Simulation summary

## Zn2HgS2Se in P3m1
MACE-MPA-0 (machine-learned potential) results
bulk elastic modulus: 54 GPa

## TaSbO5 in Pm, -1.5% biaxial strain in the (001) plane
HSE06@PBE results
theoretical band-gap energy: 3.3 eV